Computed values

| compound | symmetry | method | remark | largest atomic moment [μB] | magnetisation [T] | lead of parallel spins over the best other order [meV per magnetic atom] |
|---|---|---|---|---|---|---|
| NiLiF3 | #148 | r2SCAN+rVV10 | the magnetic order is undecided | 1.71 | 0.00 | 0.0 |